Relaxed structures from a DFT study of N on O's site next to Y on Zr's site in ZrSiO4 (I41/amd)

They can include metastable forms and reference structures, such as a clean host or a free molecule. Learned potentials proposed many of the starting structures, and made any amorphous part.

A periodic cell (NO119Si30YZr29, net moment 2 μB), relaxed in HSE06:
180
Lattice="-9.9233 3.3078 -8.9489 3.3078 9.9233 8.9489 9.9233 -3.3078 -8.9489" pbc="T T T"
O -0.002 1.218 -15.988
Si -0.002 0.006 -14.912
O 1.213 3.306 -14.499
O 1.22 0.004 -13.845
Zr 3.311 0.01 -13.424
Si -0.001 3.306 -13.426
O -3.314 2.093 -13.008
O 3.307 2.092 -13.002
O 0.005 2.094 -12.352
O -0.006 4.518 -12.351
Zr 0.012 0.007 -11.934
Si -3.31 3.307 -11.934
Si 3.303 3.309 -11.932
O 2.105 0.009 -11.52
O 4.534 -0.005 -11.518
O 2.04 6.614 -11.496
O -4.519 3.323 -10.854
O -2.093 3.303 -10.863
O 2.09 3.318 -10.856
O 4.518 3.29 -10.857
Zr -6.614 3.351 -10.458
Si 3.318 0.003 -10.446
Zr -0.005 3.305 -10.441
Si 3.265 6.614 -10.438
O 6.621 -1.263 -10.019
O 6.619 1.146 -10.028
O 0.021 1.222 -10.019
O -0.021 5.387 -10.015
O -3.29 1.213 -9.364
O 3.318 1.218 -9.369
O -3.312 5.398 -9.364
O 3.302 5.405 -9.353
O 3.287 7.83 -9.36
Si 6.621 -0.059 -8.942
Si 0.015 0.007 -8.949
Zr -9.921 3.308 -8.947
Zr -3.308 3.305 -8.949
Zr 3.296 3.313 -8.948
Si -0.018 6.601 -8.944
O -7.831 3.321 -8.523
O -5.398 3.318 -8.524
O -1.217 3.302 -8.531
O 1.213 3.313 -8.527
O 5.404 3.307 -8.546
O 1.226 0.003 -7.876
O 5.405 -0.023 -7.879
O 7.836 -0.016 -7.877
O -1.227 6.608 -7.867
O 1.201 6.603 -7.874
O 5.381 6.696 -7.817
Zr 3.312 0.007 -7.467
Si -6.614 3.323 -7.452
Si -0.004 3.307 -7.456
Si 6.615 3.316 -7.462
Zr -3.314 6.615 -7.458
Zr 3.277 6.627 -7.445
O -3.299 2.085 -7.044
O 3.313 2.111 -7.046
O -3.307 4.517 -7.033
O 3.314 4.538 -7.044
O 3.302 8.712 -7.034
O 6.644 -2.091 -6.394
O 0.005 2.091 -6.384
O 6.614 2.098 -6.393
O -6.61 4.534 -6.377
O -0.011 4.521 -6.383
O 6.617 4.541 -6.399
O 0.024 8.697 -6.387
Zr 0.014 -0.002 -5.965
Zr 6.617 -0.007 -5.968
Si -3.304 3.295 -5.969
Si 3.31 3.326 -5.969
Zr -6.618 6.626 -5.964
Zr -0.013 6.614 -5.961
Zr 6.615 6.626 -5.912
O 2.101 0.04 -5.561
O 4.527 0.044 -5.564
O 8.707 0.004 -5.549
O -4.526 6.608 -5.543
O -2.1 6.609 -5.541
O 2.086 6.621 -5.546
O 4.518 6.62 -5.528
O -2.051 9.931 -5.005
O -4.521 3.273 -4.899
O -2.088 3.275 -4.897
O 2.091 3.336 -4.902
O 4.528 3.339 -4.901
O 8.699 3.303 -4.9
O 2.095 9.929 -4.889
Si 3.314 0.083 -4.487
Zr 0.004 3.304 -4.477
Zr 6.611 3.302 -4.477
Si -3.313 6.576 -4.466
Si 3.298 6.631 -4.468
Zr -0.002 9.916 -4.473
O 0.006 1.213 -4.056
O 6.613 1.215 -4.061
O -0.004 5.394 -4.054
O -6.626 7.826 -4.062
O 0.004 7.821 -4.06
O 6.616 5.4 -4.048
O 6.619 7.829 -4.045
O 3.313 -1.085 -3.389
O -3.296 1.182 -3.399
O 3.31 1.305 -3.423
O -3.31 5.316 -3.433
O 3.295 5.421 -3.392
O 9.929 5.376 -3.398
O 3.304 7.844 -3.396
O -3.312 7.726 -3.335
Y -3.309 9.974 -3.077
Si 0.005 -0.002 -2.982
Zr -3.303 3.241 -2.998
Zr 3.305 3.346 -2.98
Zr 9.909 3.292 -2.985
Si 0 6.611 -2.983
Si 6.618 6.613 -2.972
O -1.217 3.293 -2.565
O 1.213 3.316 -2.565
O 5.396 3.311 -2.568
O 7.82 3.296 -2.57
O -5.468 9.891 -2.566
O -1.15 9.885 -2.566
O 1.265 9.925 -2.548
O 1.215 0.014 -1.903
O -1.215 6.592 -1.907
O 1.213 6.623 -1.907
O 5.399 6.616 -1.908
O 7.836 6.608 -1.908
Si -0.001 3.305 -1.493
Si 6.609 3.302 -1.493
Zr -3.31 6.458 -1.541
Zr 3.307 6.631 -1.485
Zr 9.93 6.58 -1.484
Si 0.041 9.919 -1.489
O 3.308 2.111 -1.072
O 3.305 4.54 -1.065
O 9.902 4.507 -1.065
O 3.324 8.713 -1.068
O -3.309 11.175 -1.033
N -3.307 8.582 -0.791
O -0.001 2.092 -0.418
O -0.004 4.521 -0.42
O 6.613 4.519 -0.428
O 0.006 8.709 -0.402
O 6.621 8.71 -0.433
Si 3.306 3.322 0.004
Zr 0.009 6.612 0
Zr 6.618 6.615 -0.008
Si -3.308 10.101 0.124
O -2.097 6.612 0.404
O 2.091 6.623 0.414
O 4.519 6.621 0.419
O 8.714 6.603 0.422
O 11.143 6.6 0.414
O 2.089 3.311 1.073
O 4.52 3.316 1.077
O 2.106 9.933 1.072
O -2.074 10.004 1.131
Zr 0.003 3.305 1.491
Si 3.304 6.621 1.492
Si 9.931 6.607 1.494
Zr 0.031 9.923 1.501
O -0.005 5.4 1.903
O 6.613 5.397 1.87
O -0.007 7.829 1.91
O 6.617 7.842 1.868
O 3.283 5.4 2.556
O 3.284 7.842 2.557
O -3.309 12.029 2.575
Si 6.615 6.621 2.933
Si -0.003 6.612 2.982
O -1.209 9.906 3.418
O 1.224 9.91 3.401
O 5.358 6.625 3.944
O 1.21 6.608 4.055
Zr 3.308 6.613 4.475
Si 0.011 9.893 4.476
O 3.318 8.708 4.892
O 2.095 9.912 7.037

A periodic cell (NO119Si30YZr29, charge -1, net moment 1 μB), relaxed in HSE06:
180
Lattice="-9.9233 3.3078 -8.9489 3.3078 9.9233 8.9489 9.9233 -3.3078 -8.9489" pbc="T T T"
O 0.007 1.206 -15.998
Si 0.001 -0.001 -14.918
O 1.284 3.305 -14.47
O 1.216 0.007 -13.845
Zr 3.305 0.01 -13.418
Si 0.053 3.306 -13.419
O 3.329 2.094 -12.998
N -3.308 2.019 -12.877
O 0.01 2.094 -12.337
O 0.026 4.522 -12.344
Si 3.319 3.311 -11.93
Si -3.308 3.382 -11.87
O 2.089 0.007 -11.52
O 4.518 0.002 -11.513
O 2.093 6.609 -11.513
O 2.101 3.315 -10.86
O 4.53 3.306 -10.855
O -4.536 3.37 -10.81
O -2.08 3.371 -10.809
Si 3.3 0.002 -10.441
Zr -6.621 3.315 -10.433
Zr 0.006 3.306 -10.434
Si 3.308 6.614 -10.441
O 6.613 -1.223 -10.053
O 6.616 1.217 -10.053
O -0.006 1.211 -10.02
O 0.006 5.392 -10.026
O -3.306 1.221 -9.385
O 3.283 1.224 -9.377
O -3.311 5.417 -9.358
O 3.315 5.398 -9.368
O 3.302 7.829 -9.368
Si 6.614 -0.003 -8.976
Si 0.004 6.602 -8.95
Zr -3.308 3.315 -8.933
Zr 3.315 3.304 -8.949
O -7.833 3.308 -8.531
O -5.403 3.31 -8.514
O -1.213 3.298 -8.515
O 1.218 3.302 -8.53
O 5.403 3.329 -8.538
O 5.352 -0.001 -7.977
O 7.877 -0.002 -7.977
O 1.212 -0.002 -7.873
O -1.215 6.585 -7.884
O 1.222 6.582 -7.883
O 5.395 6.645 -7.882
Zr 3.318 0 -7.453
Si -6.622 3.317 -7.453
Si 0.006 3.291 -7.454
Si 6.617 3.366 -7.459
Zr -3.302 6.62 -7.46
Zr 3.308 6.614 -7.459
O -3.308 2.091 -7.038
O 3.302 2.098 -7.043
O -3.308 4.522 -7.035
O 3.313 4.524 -7.038
O 3.303 8.703 -7.038
O 0 2.078 -6.382
O 6.619 2.203 -6.359
O -6.615 4.531 -6.382
O 0.007 4.502 -6.379
O 6.614 4.604 -6.414
O 0 8.615 -6.427
Y 6.614 -0.001 -5.974
Si -3.308 3.305 -5.964
Si 3.308 3.309 -5.965
Zr -6.601 6.62 -5.969
Zr 0.003 6.58 -5.965
Zr 6.612 6.639 -5.963
O 4.425 -0.003 -5.562
O 8.804 -0.009 -5.563
O -4.513 6.619 -5.552
O 2.023 -0.005 -5.522
O -2.087 6.606 -5.549
O 2.094 6.603 -5.548
O 4.52 6.622 -5.548
O -4.525 3.306 -4.894
O -2.092 3.303 -4.894
O 2.089 3.302 -4.896
O 4.514 3.324 -4.883
O 8.718 3.323 -4.883
O -2.101 9.914 -4.889
O 2.099 9.912 -4.89
Si 3.253 0.001 -4.47
Zr 0.002 3.289 -4.469
Zr 6.616 3.319 -4.482
Si -3.301 6.615 -4.476
Si 3.307 6.613 -4.474
Zr -0.001 9.874 -4.504
O -0.02 1.209 -4.05
O 6.612 5.416 -4.061
O 0.001 7.791 -4.065
O 0.003 5.371 -4.045
O -6.591 7.836 -4.05
O 6.609 7.845 -4.049
O 6.615 1.309 -3.949
O -3.311 1.213 -3.413
O 3.278 1.217 -3.392
O -3.305 5.398 -3.41
O 3.301 5.401 -3.399
O 9.924 5.4 -3.402
O -3.308 7.828 -3.401
O 3.313 7.828 -3.402
Zr -3.308 3.305 -2.985
Zr 3.311 3.308 -2.98
Zr 9.92 3.304 -2.98
Si 0.003 6.593 -2.98
Si 6.61 6.623 -2.984
Zr -3.302 9.924 -2.98
Zr 3.301 9.92 -2.982
O -1.212 3.301 -2.562
O 1.217 3.3 -2.57
O -5.399 9.928 -2.563
O -1.23 9.861 -2.553
O 1.23 9.858 -2.552
O 5.39 3.348 -2.545
O 7.839 3.346 -2.546
O 1.207 -0.011 -1.911
O -1.213 6.605 -1.91
O 1.217 6.614 -1.908
O 5.396 6.612 -1.91
O 7.826 6.621 -1.915
Si 0.006 3.305 -1.49
Si 6.615 3.324 -1.487
Zr -3.305 6.615 -1.492
Zr 3.307 6.615 -1.491
Zr 9.919 6.611 -1.498
Si 0 9.917 -1.502
O 3.302 2.098 -1.068
O 3.297 4.528 -1.07
O 9.932 4.512 -1.072
O -3.321 8.714 -1.069
O 3.322 8.703 -1.071
O -3.302 11.146 -1.078
O 0.024 2.083 -0.428
O 0.025 4.529 -0.429
O 6.617 4.533 -0.406
O -0.003 8.712 -0.408
O 6.589 8.702 -0.431
Si 3.303 3.313 0.003
Zr -0.001 6.615 0.001
Zr 6.615 6.621 -0.001
Zr 13.224 6.616 -0.003
Si -3.31 9.935 -0.002
Si 3.31 9.919 0.001
O -2.093 6.643 0.409
O 2.092 6.621 0.419
O 4.521 6.608 0.418
O 8.706 6.578 0.399
O 11.136 6.581 0.4
O 2.093 3.311 1.078
O 4.526 3.313 1.069
O -2.092 9.95 1.065
O 2.087 9.918 1.065
Zr -0.013 3.306 1.496
Si 9.921 6.548 1.477
Si 3.307 6.614 1.491
Zr -0.006 9.922 1.481
O 0.006 5.407 1.905
O 6.618 5.398 1.916
O -0.003 7.834 1.913
O 6.606 7.824 1.901
O 3.313 5.402 2.565
O 9.92 7.714 2.567
O 3.302 7.827 2.563
O -3.317 12.03 2.572
Si 0.001 6.617 2.984
Si 6.612 6.617 2.983
Zr 3.292 9.915 2.978
O -1.221 9.928 3.398
O 1.204 9.917 3.394
O 1.22 6.611 4.054
O 5.397 6.624 4.056
Zr 3.308 6.614 4.477
Si -0.007 9.92 4.47
O 3.285 8.698 4.898
O 6.607 8.712 5.56
Si 3.298 9.915 5.967
O 2.086 9.921 7.04

A periodic cell (NO119Si30YZr29, charge -2), relaxed in HSE06:
180
Lattice="-9.9233 3.3078 -8.9489 3.3078 9.9233 8.9489 9.9233 -3.3078 -8.9489" pbc="T T T"
O 0.008 1.205 -16.001
O 1.296 3.301 -14.462
O 1.23 0.004 -13.855
Zr 3.303 0.005 -13.418
Si 0.053 3.306 -13.422
O 3.333 2.091 -12.996
N -3.307 2.015 -12.92
O 0.021 2.095 -12.34
O 0.021 4.521 -12.344
Si -3.308 3.301 -11.908
Si 3.315 3.309 -11.928
O 2.086 0.004 -11.525
O 4.516 -0.002 -11.512
O 2.095 6.608 -11.512
O 2.098 3.317 -10.86
O 4.527 3.302 -10.853
O -4.525 3.358 -10.796
O -2.091 3.358 -10.795
Si 3.295 0 -10.443
Zr -6.6 3.31 -10.436
Zr -0.016 3.305 -10.436
Si 3.314 6.613 -10.443
O 6.613 -1.222 -10.054
O 6.615 1.214 -10.051
O 0.001 1.215 -10.016
O 0.004 5.392 -10.029
O -3.307 1.212 -9.368
O 3.278 1.223 -9.382
O -3.314 5.421 -9.354
O 3.321 5.398 -9.371
O 3.306 7.829 -9.372
Si 6.614 -0.005 -8.968
Zr -3.308 3.317 -8.951
Zr 3.308 3.304 -8.952
Si 0.005 -0.003 -8.948
Si 0.005 6.6 -8.948
O -7.83 3.307 -8.53
O -5.402 3.307 -8.512
O -1.213 3.307 -8.509
O 1.215 3.314 -8.529
O 5.401 3.315 -8.535
O 5.346 -0.003 -7.98
O 7.882 -0.003 -7.979
O 1.212 0.002 -7.87
O -1.22 6.577 -7.89
O 1.229 6.573 -7.891
O 5.393 6.642 -7.879
Zr 3.323 0.002 -7.453
Si -6.621 3.312 -7.452
Si 6.614 3.348 -7.453
Zr -3.298 6.618 -7.461
Zr 3.304 6.615 -7.46
Si 0.006 3.308 -7.449
O 3.288 2.105 -7.051
O -3.308 2.09 -7.034
O -3.313 4.524 -7.034
O 3.317 4.527 -7.038
O 3.308 8.704 -7.045
O 0.002 8.595 -6.478
O 6.612 -2.201 -6.432
O 0 2.089 -6.382
O 6.617 2.185 -6.353
O -6.611 4.528 -6.382
O 0.008 4.515 -6.37
O 6.612 4.593 -6.418
Si -3.31 3.307 -5.965
Si 3.306 3.309 -5.967
Zr -6.6 6.618 -5.969
Zr 6.61 6.625 -5.963
Si 3.313 9.92 -5.97
Y 6.615 -0.04 -5.92
Zr 0.003 6.621 -5.946
O 4.402 0.031 -5.588
O 8.829 0.025 -5.589
O 2.013 -0.008 -5.513
O -4.516 6.619 -5.549
O -2.095 6.605 -5.549
O 2.101 6.603 -5.55
O 4.522 6.621 -5.545
O -4.525 3.306 -4.892
O -2.094 3.307 -4.893
O 2.089 3.304 -4.896
O 4.512 3.319 -4.885
O 8.719 3.316 -4.882
O -2.122 9.902 -4.882
O 2.12 9.9 -4.884
Si 3.255 0.002 -4.472
Zr 0.001 3.308 -4.471
Zr 6.615 3.283 -4.476
Si -3.304 6.616 -4.474
Si 3.309 6.614 -4.473
Zr -0.001 10.048 -4.473
O -0.019 1.216 -4.052
O 6.61 5.404 -4.064
O 0 7.812 -4.072
O 6.607 7.836 -4.05
O 0.002 5.38 -4.032
O -6.591 7.835 -4.048
O 6.614 1.308 -3.921
O -3.311 1.214 -3.414
O 3.284 1.217 -3.392
O -3.306 5.397 -3.408
O 3.298 5.399 -3.4
O 9.926 5.398 -3.404
O -3.319 7.824 -3.395
O 3.323 7.824 -3.397
Zr -3.309 3.306 -2.981
Zr 3.312 3.306 -2.981
Zr 9.919 3.3 -2.978
Si 0.001 6.625 -2.987
Si 6.608 6.611 -2.988
Zr -3.287 9.925 -2.985
Zr 3.286 9.923 -2.988
O -1.213 3.303 -2.562
O 1.218 3.302 -2.571
O -5.397 9.928 -2.567
O 7.841 3.348 -2.542
O 5.386 3.351 -2.542
O 1.246 9.849 -2.512
O -1.246 9.851 -2.513
O 1.211 -0.006 -1.913
O -1.213 6.616 -1.906
O 1.215 6.626 -1.905
O 5.396 6.604 -1.911
O 7.826 6.617 -1.923
Si 0.006 3.307 -1.492
Si 6.614 3.322 -1.488
Zr -3.305 6.614 -1.488
Zr 3.304 6.619 -1.491
Zr 9.921 6.611 -1.501
Si 0 9.91 -1.489
O 3.304 2.098 -1.068
O 3.294 4.528 -1.069
O 9.935 4.509 -1.073
O -3.332 8.707 -1.062
O 3.332 8.701 -1.064
O -3.309 11.144 -1.074
O 0.026 2.083 -0.434
O 0.026 4.531 -0.433
O 6.616 4.534 -0.409
O -0.004 8.707 -0.39
O 6.584 8.699 -0.436
Zr -0.002 0.002 -0.009
Si 3.303 3.313 0.003
Zr -0.002 6.616 0
Zr 6.617 6.619 -0.004
Si -3.314 9.931 -0.001
O -2.095 6.631 0.414
O 2.092 6.623 0.418
O 4.52 6.607 0.419
O 8.707 6.576 0.378
O 11.139 6.579 0.38
O 2.094 3.309 1.078
O 4.526 3.315 1.068
O -2.095 9.944 1.067
O 2.089 9.92 1.066
Zr -0.017 3.309 1.494
Si 9.923 6.535 1.46
Si 3.306 6.615 1.491
Zr -0.007 9.925 1.484
O 0.018 5.413 1.899
O 6.614 5.398 1.91
O -0.005 7.837 1.921
O 6.606 7.822 1.899
O 3.309 5.402 2.564
O 3.297 7.83 2.562
O -3.314 12.024 2.571
Si 0.002 6.615 2.986
Si 6.608 6.614 2.983
Zr 3.293 9.922 2.978
O -1.222 9.927 3.401
O 1.205 9.919 3.396
O 5.383 6.621 4.045
O 1.22 6.609 4.056
Zr 3.31 6.615 4.478
Si -0.007 9.919 4.47
O 3.283 8.702 4.897
O 6.597 8.713 5.557
Si 3.304 9.922 5.964
O 2.089 9.925 7.032

A periodic cell (NO119Si30YZr29, net moment 2 μB), relaxed in DD-r2SCAN (25.7% exact exchange):
180
Lattice="-9.8774 3.2925 -8.9279 3.2925 9.8774 8.9279 9.8774 -3.2925 -8.9279" pbc="T T T"
O -0.003 1.216 -15.945
Si -0.003 0.008 -14.877
O 1.208 3.293 -14.46
O 1.214 0.007 -13.818
Zr 3.295 0.012 -13.392
Si -0.002 3.293 -13.394
O -3.299 2.085 -12.972
O 3.292 2.084 -12.966
O 0.004 2.086 -12.327
O -0.006 4.501 -12.327
Zr 0.012 0.01 -11.906
Si -3.295 3.295 -11.905
Si 3.287 3.297 -11.904
O 2.093 0.012 -11.487
O 4.513 -0.003 -11.485
O 2.03 6.586 -11.464
O -4.499 3.312 -10.833
O -2.082 3.29 -10.842
O 2.079 3.305 -10.835
O 4.498 3.278 -10.837
Si 3.302 0.005 -10.421
Zr -6.584 3.34 -10.435
Zr -0.005 3.292 -10.416
Si 3.249 6.586 -10.412
O 6.59 -1.257 -9.99
O 6.588 1.142 -10.001
O 0.02 1.22 -9.99
O -0.022 5.363 -9.986
O 3.303 1.216 -9.353
O -3.275 1.211 -9.347
O -3.298 5.375 -9.347
O 3.287 5.381 -9.335
O 3.271 7.798 -9.342
Si 6.59 -0.057 -8.921
Si 0.014 0.009 -8.928
Zr -3.294 3.292 -8.928
Zr 3.282 3.3 -8.926
Si -0.018 6.572 -8.922
O -7.797 3.31 -8.497
O -5.373 3.306 -8.499
O -1.213 3.289 -8.505
O 1.208 3.3 -8.502
O 5.378 3.292 -8.522
O 1.221 0.006 -7.862
O 5.379 -0.021 -7.866
O 7.8 -0.014 -7.864
O -1.223 6.58 -7.853
O 1.195 6.575 -7.861
O 5.355 6.671 -7.805
Zr 3.297 0.009 -7.449
Si -6.584 3.312 -7.434
Si -0.004 3.294 -7.438
Si 6.584 3.301 -7.445
Zr -3.3 6.587 -7.44
Zr 3.261 6.599 -7.428
O -3.284 2.077 -7.022
O 3.297 2.103 -7.024
O -3.292 4.5 -7.011
O 3.3 4.521 -7.022
O 3.286 8.674 -7.012
O 6.612 -2.078 -6.384
O 0.004 2.083 -6.374
O 6.582 2.089 -6.382
O -6.58 4.518 -6.366
O -0.011 4.504 -6.372
O 6.586 4.523 -6.392
O 0.023 8.658 -6.377
Zr 0.014 0.001 -5.951
Zr 6.586 -0.004 -5.953
Si -3.29 3.283 -5.954
Si 3.294 3.313 -5.955
Zr -6.588 6.598 -5.95
Zr -0.013 6.586 -5.947
Zr 6.584 6.597 -5.898
O 2.089 0.044 -5.544
O 4.506 0.047 -5.546
O 8.665 0.007 -5.53
O -4.507 6.58 -5.525
O -2.09 6.58 -5.523
O 2.075 6.593 -5.527
O 4.498 6.592 -5.51
O -2.042 9.887 -4.997
O -4.502 3.26 -4.892
O -2.078 3.262 -4.89
O 2.08 3.324 -4.895
O 4.507 3.328 -4.894
O 8.657 3.29 -4.893
O 2.083 9.886 -4.881
Si 3.298 0.086 -4.477
Zr 0.003 3.291 -4.466
Zr 6.579 3.289 -4.466
Si -3.299 6.549 -4.455
Si 3.282 6.603 -4.457
Zr -0.003 9.873 -4.461
O 0.005 1.211 -4.041
O 6.582 1.213 -4.045
O -0.005 5.371 -4.039
O 6.585 5.376 -4.034
O -6.597 7.794 -4.047
O 0.004 7.789 -4.045
O 6.587 7.797 -4.031
O 3.297 -1.077 -3.387
O -3.282 1.179 -3.396
O 3.294 1.303 -3.421
O -3.296 5.293 -3.43
O 3.279 5.398 -3.389
O 9.882 5.352 -3.395
O 3.289 7.812 -3.393
O -3.297 7.693 -3.332
Y -3.294 9.931 -3.069
Si 0.004 0.001 -2.975
Zr -3.288 3.227 -2.991
Zr 3.289 3.335 -2.973
Zr 9.862 3.279 -2.977
Si -0.001 6.583 -2.976
Si 6.586 6.585 -2.965
O -1.213 3.281 -2.554
O 1.208 3.303 -2.554
O 5.369 3.299 -2.557
O 7.784 3.283 -2.559
O -5.441 9.846 -2.553
O -1.147 9.84 -2.553
O 1.259 9.881 -2.536
O 1.209 0.018 -1.903
O -1.211 6.565 -1.908
O 1.207 6.596 -1.907
O 5.372 6.588 -1.908
O 7.8 6.58 -1.908
Si -0.002 3.292 -1.489
Si 6.577 3.29 -1.49
Zr -3.295 6.428 -1.539
Zr 3.291 6.603 -1.481
Zr 9.883 6.551 -1.481
Si 0.04 9.875 -1.484
O 3.292 2.105 -1.064
O 3.289 4.524 -1.057
O 9.855 4.489 -1.058
O 3.308 8.675 -1.06
O -3.294 11.134 -1.028
N -3.292 8.554 -0.792
O -0.002 2.084 -0.422
O -0.004 4.504 -0.424
O 6.581 4.502 -0.432
O 0.004 8.671 -0.405
O 6.59 8.671 -0.437
Zr 0.001 0.003 0.002
Si 3.29 3.311 0.004
Zr 0.006 6.584 0.001
Zr 6.586 6.587 -0.008
Si -3.293 10.068 0.124
O -2.087 6.581 0.407
O 2.079 6.596 0.419
O 4.499 6.594 0.424
O 8.671 6.575 0.427
O 11.092 6.571 0.419
O 2.078 3.299 1.066
O 4.499 3.304 1.069
O 2.094 9.89 1.064
O -2.064 9.964 1.123
Zr 0.002 3.293 1.488
Si 3.288 6.594 1.489
Si 9.884 6.579 1.491
Zr 0.03 9.88 1.498
O -0.005 5.376 1.905
O 6.581 5.374 1.872
O -0.009 7.796 1.912
O 6.586 7.81 1.87
O 3.266 5.377 2.545
O 3.268 7.809 2.546
O -3.295 11.975 2.563
Si 6.584 6.593 2.927
Si -0.004 6.583 2.976
O -1.205 9.863 3.414
O 1.218 9.866 3.399
O 5.331 6.596 3.931
O 1.205 6.58 4.041
Zr 3.292 6.585 4.466
Si 0.01 9.849 4.466
O 3.303 8.669 4.887
O 2.083 9.868 7.015

A periodic cell (NO119Si30YZr29, charge -1, net moment 1 μB), relaxed in DD-r2SCAN (25.7% exact exchange):
180
Lattice="-9.8774 3.2925 -8.9279 3.2925 9.8774 8.9279 9.8774 -3.2925 -8.9279" pbc="T T T"
O 0.007 1.203 -15.954
Si 0.001 0.001 -14.882
O 1.278 3.291 -14.43
O 1.212 0.009 -13.817
Zr 3.289 0.012 -13.386
Si 0.052 3.293 -13.387
O 3.314 2.085 -12.962
N -3.292 2.011 -12.84
O 0.009 2.085 -12.312
O 0.026 4.504 -12.319
Si 3.304 3.298 -11.901
Si -3.293 3.371 -11.842
O 2.078 0.009 -11.488
O 4.498 0.003 -11.48
O 2.083 6.58 -11.481
O 2.09 3.301 -10.84
O 4.51 3.292 -10.834
O -4.516 3.359 -10.789
O -2.069 3.359 -10.789
Si 3.285 0.004 -10.415
Zr -6.591 3.301 -10.408
Zr 0.006 3.293 -10.41
Si 3.293 6.585 -10.416
O 6.582 -1.216 -10.023
O -0.006 1.208 -9.991
O 6.585 1.214 -10.023
O 0.006 5.368 -9.997
O -3.291 1.218 -9.37
O 3.267 1.221 -9.36
O 3.3 5.374 -9.351
O 3.287 7.795 -9.351
O -3.295 5.393 -9.341
Si 6.584 -0.001 -8.955
Zr 9.871 -3.29 -8.93
Zr -3.293 3.302 -8.912
Zr 3.299 3.291 -8.928
Si 0.004 6.573 -8.929
O -7.798 3.294 -8.505
O -5.377 3.296 -8.489
O -1.209 3.284 -8.49
O 1.213 3.289 -8.505
O 5.377 3.315 -8.513
O 5.326 0.001 -7.962
O 7.841 0 -7.962
O 1.208 0 -7.859
O -1.21 6.556 -7.87
O 1.218 6.553 -7.869
O 5.369 6.617 -7.868
Zr 3.302 0.002 -7.434
Si -6.591 3.303 -7.435
Si 0.005 3.277 -7.436
Si 6.586 3.351 -7.441
Zr -3.287 6.591 -7.442
Zr 3.293 6.585 -7.441
O -3.293 2.082 -7.017
O 3.286 2.09 -7.021
O -3.293 4.504 -7.013
O 3.297 4.506 -7.016
O 3.287 8.664 -7.016
O 0 2.069 -6.372
O -6.584 4.513 -6.372
O 0.007 4.483 -6.368
O 6.583 4.584 -6.404
O 0 8.577 -6.417
O 6.588 2.194 -6.349
Y 6.584 0.001 -5.96
Si 3.292 3.295 -5.95
Zr 0.003 6.549 -5.951
Zr -6.569 6.591 -5.955
Si -3.293 3.291 -5.949
Zr 6.581 6.611 -5.949
O 2.013 -0.004 -5.503
O 4.406 0 -5.544
O 8.762 -0.007 -5.544
O -4.493 6.59 -5.533
O -2.076 6.577 -5.53
O 2.083 6.574 -5.529
O 4.5 6.593 -5.529
O -4.505 3.293 -4.887
O -2.081 3.289 -4.887
O 2.078 3.289 -4.889
O 4.494 3.311 -4.877
O 8.676 3.31 -4.877
O -2.09 9.87 -4.882
O 2.088 9.867 -4.883
Si 3.239 0.003 -4.458
Zr 0.002 3.275 -4.458
Zr 6.585 3.307 -4.473
Si -3.286 6.586 -4.465
Si 3.292 6.584 -4.463
Zr -0.001 9.827 -4.494
O 0.001 7.756 -4.052
O -0.021 1.205 -4.035
O 0.003 5.346 -4.03
O 6.582 5.392 -4.046
O -6.56 7.803 -4.035
O 6.578 7.812 -4.034
O 6.584 1.306 -3.936
O -3.296 1.211 -3.409
O 3.262 1.214 -3.388
O -3.289 5.374 -3.407
O 3.285 5.377 -3.396
O 9.878 5.376 -3.398
O -3.293 7.794 -3.397
O 3.298 7.795 -3.399
Zr -3.293 3.292 -2.977
Zr 3.296 3.295 -2.973
Zr 9.874 3.29 -2.973
Si 0.003 6.563 -2.973
Si 6.58 6.594 -2.976
Zr -3.287 9.879 -2.972
Zr 3.285 9.875 -2.974
O 1.212 3.286 -2.559
O -5.373 9.884 -2.552
O -1.208 3.287 -2.55
O 5.364 3.335 -2.534
O 7.804 3.333 -2.535
O -1.225 9.813 -2.542
O 1.226 9.81 -2.541
O 1.202 -0.01 -1.912
O -1.208 6.576 -1.91
O 1.213 6.585 -1.909
O 5.37 6.583 -1.911
O 7.791 6.592 -1.915
Si 0.006 3.291 -1.486
Si 6.584 3.311 -1.483
Zr -3.29 6.586 -1.488
Zr 3.292 6.586 -1.487
Zr 9.873 6.582 -1.493
Si 0 9.871 -1.499
O 3.287 2.089 -1.059
O 3.281 4.51 -1.062
O 9.887 4.494 -1.064
O -3.307 8.674 -1.06
O 3.308 8.663 -1.062
O -3.286 11.097 -1.07
O 0.024 2.074 -0.431
O 0.025 4.51 -0.433
O 6.587 4.515 -0.409
O -0.004 8.672 -0.41
O 6.558 8.663 -0.435
Si 3.287 3.3 0.004
Zr -0.001 6.586 0.001
Zr 6.585 6.593 -0.001
Si -3.295 9.891 -0.002
Si 3.295 9.875 0.001
O 8.665 6.549 0.403
O -2.082 6.614 0.413
O 2.081 6.593 0.423
O 4.501 6.579 0.423
O 11.085 6.552 0.405
O 2.083 3.298 1.072
O 4.506 3.3 1.062
O -2.082 9.906 1.058
O 2.076 9.874 1.058
Zr -0.012 3.293 1.494
Si 9.875 6.52 1.474
Si 3.292 6.585 1.487
Zr -0.006 9.877 1.478
O 0.007 5.383 1.906
O 6.587 5.374 1.917
O -0.003 7.801 1.914
O 6.575 7.79 1.902
O 3.298 5.377 2.554
O 9.874 7.681 2.556
O 3.287 7.794 2.553
O -3.302 11.976 2.561
Si 0.001 6.588 2.978
Si 6.581 6.589 2.976
Zr 3.276 9.87 2.972
O -1.217 9.884 3.396
O 1.2 9.873 3.392
O 1.215 6.582 4.04
O 5.371 6.595 4.041
Zr 3.292 6.585 4.467
Si -0.007 9.876 4.46
O 3.269 8.659 4.892
O 6.578 8.672 5.542
Si 3.282 9.871 5.954
O 2.075 9.877 7.019
